Crystal	Space group	Case	Method	Result
O2 S1 Se1 Sr2 Zn2	P3m1	-	DFT (r2SCAN)	one-dimensional r.m.s. amplitude of vibration of strontium atoms at 0 K 0.043 Å; one-dimensional r.m.s. amplitude of vibration of zinc atoms at 0 K 0.047 Å; one-dimensional r.m.s. amplitude of vibration of oxygen atoms at 0 K 0.059 Å; one-dimensional r.m.s. amplitude of vibration of selenium atoms at 0 K 0.043 Å; one-dimensional r.m.s. amplitude of vibration of sulfur atoms at 0 K 0.052 Å
trinickel diborate	Pnnm	temperature: 600 K	r2SCAN+U	cutoff frequency for 50% of the phonon heat transport in 100 nm grains 103 1/cm; cutoff frequency for 90% of the phonon heat transport in 100 nm grains 250 1/cm
Ba3GaAlGe2	Imm2	-	DFT (r2SCAN)	Drude plasma frequency in the a direction 2.9 eV; plasma frequency along the b axis 2.1 eV; plasma frequency ωp along c 0.67 eV
CoTiO3	R-3	at 600 K	r2SCAN+U	median phonon mean free path for heat conduction 21 nm; thermal-conductivity-weighted median phonon group velocity 3.9 km/s; thermal-conductivity-weighted median phonon lifetime 4.3 ps